formula, symmetry, method, result
Al1 Cu1 La1 Ni1, R3m, DFT (r2SCAN), optical reflectivity R at 450 nm 48 %; optical reflectivity R at 550 nm 52 %; optical reflectivity R at 633 nm 60 %; optical reflectivity R at 650 nm 61 %
Na2CaWF8, Pmmm, r2SCAN+U shifted to the HSE06 gap, long-wavelength index of refraction 1.55; ion-clamped dielectric constant 2.40; real part of the complex refractive index at 589 nm 1.56; birefringence in the long-wavelength limit 0.024; birefringence at 589 nm 0.028; Abbe number 53
CuAlTeS, I212121, DFT (r2SCAN), electron occupation of the 3d subshell per copper atom 9.8; occupied Cu 3d band centre relative to the VBM -1.81 eV; electron occupation of the 3p subshell per aluminum atom 1.7; electron occupation of the 5s subshell per tellurium atom 1.7; occupied Te 5s band centre relative to the VBM -11.61 eV; electron occupation of the 5p subshell per tellurium atom 4.6
N3 O9 Tb1, P2₁/c, r2SCAN+rVV10, bulk modulus divided by modulus of rigidity 1.84; longitudinal sound velocity 3.67 km s⁻¹; transverse elastic wave velocity vt 2.06 km s⁻¹; average speed of sound 2.29 km s⁻¹; Debye characteristic temperature 296 K; amorphous limit of the lattice thermal conductivity 0.82 W m-1 K-1
C₁₆H₁₅N₃S₂, P1̄, r2SCAN+rVV10 shifted to the HSE06 gap, refractive index at 589 nm for light polarized at 53° to a 1.71; index of refraction at 589 nm along a principal axis tilted 30° from b 2.04; refractive index at 589 nm for light polarized at 39° to a 2.98
Ge2 Pd3 Rh1, Pmc2₁, DFT (r2SCAN), absorptive part of the interband relative permittivity at 3 eV 14; absorptive part of the interband relative permittivity at 5 eV 7.7
PdClF2, P1, DFT (r2SCAN), ΔE to next VB (same spin) 0.36 eV
Cr6 Pt1 Rh5, Immm, DFT (r2SCAN), maximum sphere-projected spin moment 2.94 μ_B